- Al2AsSb [P-4m2]: GGA-PBEsol elastic constant C13 46.39 GPa, elastic constant C33 91.84 GPa, elastic constant C44 42.20 GPa, Poisson's ratio (Hill average) 0.272, Vickers hardness (empirical estimate) 5.010 GPa, longitudinal speed of sound in a polycrystal 5.145 km/s
- C11b PdZr2: r2SCAN+rVV10 elastic constant C13 109.3 GPa, elastic constant C33 160.2 GPa, elastic constant C44 66.24 GPa, Poisson's ratio (Hill average) 0.326, longitudinal speed of sound in a polycrystal 5.031 km/s, transverse speed of sound in a polycrystal 2.558 km/s
- AlP2Sc [P3m1]: GGA-PBE elastic constant C13 54.78 GPa, elastic constant C33 104.2 GPa, elastic constant C44 11.08 GPa, Poisson's ratio (Hill average) 0.382, longitudinal speed of sound in a polycrystal 6.263 km/s, transverse speed of sound in a polycrystal 2.736 km/s
- S4SiTi [P-4m2]: PBE+D3(BJ) elastic constant C13 9.39 GPa, elastic constant C33 33.30 GPa, elastic constant C44 10.08 GPa, Poisson's ratio (Hill average) 0.265
- HgNaSb [P63/mmc]: GGA-PBE (remark: doubtful) elastic constant C13 6.31 GPa, elastic constant C33 17.94 GPa, elastic constant C44 3.82 GPa
- Ca3SeTe2 [P-6m2]: rev-vdW-DF2 elastic constant C13 22.12 GPa, elastic constant C33 95.05 GPa, elastic constant C44 24.26 GPa
- Ga3InO6 [R3]: GGA-PBE elastic constant C13 103.5 GPa, elastic constant C33 272.5 GPa, elastic constant C44 62.13 GPa, Poisson's ratio (Hill average) 0.318, longitudinal speed of sound in a polycrystal 6.566 km/s, transverse speed of sound in a polycrystal 3.396 km/s
- NTiW [P3m1]: GGA-PBEsol elastic constant C13 191.9 GPa, elastic constant C33 467.1 GPa, elastic constant C44 126.5 GPa, Drude plasma energy (mean over directions) 5.436 eV, Drude plasma energy (in the basal plane) 5.295 eV, Drude plasma energy (along c) 5.708 eV
- infinite-layer CaCuO2: GGA-PBE elastic constant C13 27.63 GPa, elastic constant C33 178.5 GPa, elastic constant C44 32.46 GPa, Poisson's ratio (Hill average) 0.279, longitudinal speed of sound in a polycrystal 6.602 km/s, transverse speed of sound in a polycrystal 3.653 km/s
- Hg2S3SeZn2 [P3m1]: r²SCAN elastic constant C13 44.56 GPa, elastic constant C33 120.1 GPa, elastic constant C44 17.49 GPa, Poisson's ratio (Hill average) 0.350, longitudinal speed of sound in a polycrystal 3.822 km/s, transverse speed of sound in a polycrystal 1.834 km/s
- C5Si4Sn [I-4m2]: r²SCAN elastic constant C13 127.2 GPa, elastic constant C33 360.9 GPa, elastic constant C44 206.1 GPa, Poisson's ratio (Hill average) 0.180, Vickers hardness (empirical estimate) 25.29 GPa, longitudinal speed of sound in a polycrystal 10.04 km/s
- SeTeZn2 [P3m1]: GGA-PBEsol elastic constant C13 32.65 GPa, elastic constant C33 111.9 GPa, elastic constant C44 20.96 GPa, Poisson's ratio (Hill average) 0.305, longitudinal speed of sound in a polycrystal 4.027 km/s, transverse speed of sound in a polycrystal 2.132 km/s
- AsBrMo [R3m]: PBE+D3(BJ) elastic constant C13 22.87 GPa, elastic constant C33 69.72 GPa, elastic constant C44 24.67 GPa, Poisson's ratio (Hill average) 0.223
- Sc2SeTe2 [R3m]: DFT-LDA elastic constant C13 18.28 GPa, elastic constant C33 55.47 GPa, elastic constant C44 16.09 GPa, Poisson's ratio (Hill average) 0.250
- AsBiLi6 [P4/mmm]: DFT-LDA elastic constant C13 29.30 GPa, elastic constant C33 60.53 GPa, elastic constant C44 53.97 GPa, Poisson's ratio (Hill average) 0.176, longitudinal speed of sound in a polycrystal 4.383 km/s, transverse speed of sound in a polycrystal 2.748 km/s
- wurtzite CdTe [P63mc]: GGA-PBE elastic constant C13 22.45 GPa, elastic constant C33 62.43 GPa, elastic constant C44 10.89 GPa, Poisson's ratio (Hill average) 0.336, longitudinal speed of sound in a polycrystal 3.083 km/s, transverse speed of sound in a polycrystal 1.534 km/s [experimental value: CdTe (F-43m): Poisson's ratio = 0.4; CdTe (zincblende, F-43m): longitudinal speed of sound = 3.35 km/s, transverse speed of sound = 1.7 km/s (300 K)]
- PdSe [P42/mmc]: GGA-PBEsol elastic constant C13 102.2 GPa, elastic constant C33 192.5 GPa, elastic constant C44 7.71 GPa, Poisson's ratio (Hill average) 0.436, longitudinal speed of sound in a polycrystal 3.834 km/s, transverse speed of sound in a polycrystal 1.286 km/s
- MgN2Sn [I-42d]: GGA-PBE elastic constant C13 102.2 GPa, elastic constant C33 166.4 GPa, elastic constant C44 94.36 GPa, Poisson's ratio (Hill average) 0.287, longitudinal speed of sound in a polycrystal 6.356 km/s, transverse speed of sound in a polycrystal 3.471 km/s
- Mg4S2SeTe [P3m1]: GGA-PBE elastic constant C13 29.87 GPa, elastic constant C33 78.73 GPa, elastic constant C44 13.55 GPa, Poisson's ratio (Hill average) 0.340, longitudinal speed of sound in a polycrystal 4.841 km/s, transverse speed of sound in a polycrystal 2.384 km/s
- Cd6S3Se2Te [P31m]: DFT-LDA elastic constant C13 41.44 GPa, elastic constant C33 93.54 GPa, elastic constant C44 13.76 GPa
- PtS4Sn [P-3m1]: PBE+D3(BJ) elastic constant C13 23.13 GPa, elastic constant C33 30.77 GPa, elastic constant C44 16.73 GPa, Poisson's ratio (Hill average) 0.237
- BeSeTeZn [P3m1]: GGA-PBE elastic constant C13 26.04 GPa, elastic constant C33 126.7 GPa, elastic constant C44 26.71 GPa, Poisson's ratio (Hill average) 0.257, longitudinal speed of sound in a polycrystal 4.439 km/s, transverse speed of sound in a polycrystal 2.539 km/s
- CdO6Sn2Zn [R3]: GGA-PBEsol elastic constant C13 92.14 GPa, elastic constant C33 179.7 GPa, elastic constant C44 27.56 GPa, Poisson's ratio (Hill average) 0.362, longitudinal speed of sound in a polycrystal 5.471 km/s, transverse speed of sound in a polycrystal 2.542 km/s
- B2 AlNi [Pm-3m]: GGA-PBE elastic constant C13 138.9 GPa, elastic constant C33 203.0 GPa, elastic constant C44 117.9 GPa [experimental value: C44 = 112 GPa (B2, single crystal, 298 K)]